DFT results

AsBiK4Na2 (space group P-6m2), arsenic-site sulfur (S(As)), 1 in 4 / DFT-LDA (remark: doubtful) / net magnetic moment of the simulation cell (spin only) 0.001 μ_B / max. atomic spin moment ms 0.000 μ_B
fergusonite NbO4Y, niobium-site cadmium (Cd(Nb)), 1 in 4 / GGA-PBEsol (remark: doubtful: the cell isn't fully relaxed) / net magnetic moment of the simulation cell (spin only) 3 μ_B / max. atomic spin moment ms 0.451 μ_B
CrF4Ga (space group C2/c), gallium-site tin (Sn(Ga)), 1 in 6 / r²SCAN+rVV10 / net magnetic moment of the simulation cell (spin only) 19 μ_B / max. atomic spin moment ms 2.717 μ_B
MgV2O5 (space group Cmcm), Cd substituting for V, 25% Cd / GGA-PBEsol / net magnetic moment of the simulation cell (spin only) 1 μ_B / max. atomic spin moment ms 0.475 μ_B
CoMg (space group Fd-3m), neutral cobalt-on-magnesium antisite (Co(Mg)), 24-atom cell / HSE / net magnetic moment of the simulation cell (spin only) 24.95 μ_B / max. atomic spin moment ms 2.179 μ_B
Cl2Cu3H6NiO6 (space group R-3m), neutral oxygen-site vacancy (V(O)), 36-atom cell / r²SCAN / net magnetic moment of the simulation cell (spin only) 8 μ_B / max. atomic spin moment ms 1.691 μ_B
Mg2NiO4 (space group Imma), nickel-site copper (Cu(Ni)), 1 in 4 / r²SCAN+rVV10 / net magnetic moment of the simulation cell (spin only) 1.003 μ_B / max. atomic spin moment ms 0.487 μ_B
NiCu (space group R-3m), Co substituting for Ni (next to 3 Cu and 9 Ni), 6.25% Co / r²SCAN (remark: doubtful: the k-mesh, or the interpolation on it, may be too coarse) / net magnetic moment of the simulation cell (spin only) 9.758 μ_B
Mn3Al10 (space group P63/mmc) / HISS / net magnetic moment of the simulation cell (spin only) 17.03 μ_B / max. atomic spin moment ms 3.357 μ_B
CoK2N6NaO12 (space group Fm-3), neutral cobalt-on-nitrogen antisite (Co(N)), 44-atom cell / GGA-PBEsol / net magnetic moment of the simulation cell (spin only) 2 μ_B / max. atomic spin moment ms 1.284 μ_B
Sr4GeTeI2 (space group P2/m), neutral I vacancy (site 1 of 2), 32-atom cell / GGA-PBEsol / net magnetic moment of the simulation cell (spin only) 0.972 μ_B / max. atomic spin moment ms 0.025 μ_B
IrO4Rb4 (space group C2/m), neutral rubidium-site vacancy (V(Rb)) (4-fold site), 36-atom cell / GGA-PBEsol (remark: doubtful) / net magnetic moment of the simulation cell (spin only) 5.069 μ_B / max. atomic spin moment ms 1.237 μ_B